compound & space group & system & method & remark & result \\
\hline
TiSi2 & Cmcm & Y migration by the vacancy mechanism, on Ti's site, paired with a vacancy of Ti, axes a < c < b & optB86b-vdW on r2SCAN geometries & not checked against measurements; an upper bound; activation energies built on it missed their lab check & migration barrier (within the (010) plane) 5.44 eV; upper bound on the migration barrier (in all three dimensions) 6.43 eV; top of the highest hop in which the guest moves (above the lowest guest-vacancy pair) 4.92 eV \\
an O vacancy with added N near the interface of SiO2 on Si(001) (model 2) & - & 0.8 Å into the Si from interface 1 & HISS & one site in one model; includes a wider rearrangement of the stack; its depth differs with its charge; not checked against measurements & binding energy (positive if bound) relative to a free N atom (charge 0 before and after) 5.77 eV; binding energy (positive if bound) relative to a free N atom (Fermi level at the VBM of Si) 6.48 eV; binding energy (positive if bound) relative to a free N atom (Fermi level at mid-gap of Si) 5.77 eV; binding energy (positive if bound) relative to a free N atom (Fermi level at the CBM of Si) 5.77 eV \\
diamond (C) & - & C interstitial adjacent to a C interstitial, charge 0, C1 symmetry, local vibrational mode: the 4th highest of 5 found about its light atoms, mainly a stretch of C-C & DFT (r2SCAN) & the defect has a further local mode, which wasn't calculated & harmonic wavenumber 1667 cm-1; harmonic wavenumber (¹³C in place of ¹²C at both of the defect's C) 1636 cm-1; harmonic wavenumber (¹³C in place of ¹²C at a C 1.38 Å from the defect's C) 1638 cm-1 \\
diffusion of the Ta vacancy along the (11-22) twin boundary in WC-type TaN & - & - & DFT (PBEsol) & not checked against measurements; the defect probably lies lower away from the boundary & migration barrier (along [1-100]) 1.88 eV; migration barrier (along [11-2-3]) 1.71 eV; migration barrier in the easiest direction minus the bulk's -0.16 eV; migration barrier in the easiest direction minus the bulk's, plus the segregation energy -1.34 eV \\
a 6-atom Pd cluster on α-cristobalite SiO2(101) with 4.9 F per nm² & - & lowest form found, unreacted with the surface & rev-vdW-DF2 & the same calculation in r2SCAN+rVV10 missed its lab check & energy per atom relative to the bulk metal 1.94 eV; binding energy per atom against free atoms (positive if bound) 2.08 eV; energy to split into adsorbed clusters of 3 and 3 atoms 3.64 eV \\
amorphous Ga-Zn mixed oxide with a molar Ga-to-Zn ratio of 2:1 & - & O atom (bonded to 2 Ga and 1 Zn; 2.82 Å from the defect) at an O vacancy holding one H (charge +1; as H on metal; the missing O was bonded to 3 Ga; nearest metals Ga at 1.6 Å, Ga at 2.7 Å, Ga at 3.2 Å, Ga at 3.4 Å and Zn at 3.4 Å) & DFT (r2SCAN) & not checked against measurements; a learned potential made the glass; without the cell's charged background, about 0.2 eV higher per unit of positive charge; with the core hole its sign may differ & initial-state O 1s binding-energy shift (relative to its element's mean in the defect-free film) -0.29 eV; initial-state O 1s binding-energy shift (relative to the same atom without the defect) -0.01 eV \\
rutile SnO₂ & - & substitutional N impurity at the O site adjacent to a substitutional Zn impurity at the Sn site, charge +3, C1 symmetry, local vibrational mode: the 2nd highest of 3, an asymmetric O-N-O stretch & HSE06 at r2SCAN's lattice & its lab check passed, but had no case like this & harmonic wavenumber 1277 cm-1 \\
hydroxylated monoclinic HfO₂(001), with 7.6 bridging OH per nm² & - & reaction O-H* + O-Sn(NMe2)3* → (O)2Sn(NMe2)2* + HNMe2 (later ligand exchange; following O-H* + Sn(NMe2)4 → O-Sn(NMe2)3* + HNMe2; the grafted Sn is bonded to two O and one OH of the surface), 1.06 nm² surface cell & transition-state theory on r2SCAN+rVV10 & this method missed its lab check on barriers; the products lie above the transition state & log10 of the rate constant of crossing the barrier in s⁻¹ (100 °C) 8.0; log10 of the rate constant of crossing the barrier in s⁻¹ (200 °C) 9.0; log10 of the rate constant of crossing the barrier in s⁻¹ (300 °C) 9.6; log10 of the rate constant of crossing the barrier in s⁻¹ (400 °C) 10.1 \\
interstitial oxygen near the interface between amorphous ZrO₂ and the underlying amorphous Al₂O₃ & - & located 0.2 Å from interface 2 within a-Al₂O₃, at q = 0 bonded to 1 Al + 1 O + 2 Zr, at q = -2 bonded to 2 Al + 1 Zr & DFT (r2SCAN) & one site in one model; the defect moves or rebonds away from this site; not converged with the cell's size; its depth differs with its charge; the same calculation in HSE06 missed its lab check & effective correlation energy U (charge -1) -0.38 eV \\
W & Im-3m & W-site Cu at an edge dislocation with b ∥ ⟨100⟩, b = ⟨100⟩, line direction ⟨011⟩, slip plane (011), defect spacing of 8.9 Å along the line & DFT (PBEsol) & - & distance from Cu to its nearest atom (in the bulk) 2.73 Å; Löwdin charge of Cu (in the bulk) 0.65 e \\
SiO₂ on the (0001) and (000-1) surfaces of 4H-SiC & - & C atom (bonded to 1 C at 1.69 Å and 3 Si at 1.91 to 1.96 Å; bonded to the added C; 6.4 Å into the 4H-SiC from the interface at the Si face (0001) of 4H-SiC) at C on Si's site (charge 0; 5.8 Å into the 4H-SiC from the interface at the Si face (0001) of 4H-SiC) in a stack & r2SCAN ΔSCF on HSE06 geometries & atoms' shifts narrowly missed their lab check; one small model of the interface & core-level C 1s binding-energy shift (relative to the same atom without the defect) 0.62 eV \\
Gd-substituted polar orthorhombic ZrO₂ with Gd on 12.5% of cation sites and 3.12% of the O sites vacant to compensate it & - & Zr₂₈Gd₄O₆₂ SQS supercell, one configuration, matched to the polar phase's (001) plane at -2% biaxial strain, own lowest-energy orientation & r2SCAN+rVV10 & - & effective coordination number of Gd 6.9; mean bond length of Gd 2.324 Å; effective coordination number of Zr 6.5; mean bond length of Zr 2.132 Å; effective coordination number of O 3.3; mean bond length of O 2.145 Å \\